Computed values

When cubic RbZnScF6 (space group F-43m) is calculated with r2SCAN, the density is 3.81 g/cm³, the energy above competing phases is 33 meV/atom and the cohesive energy is 4.72 eV/atom.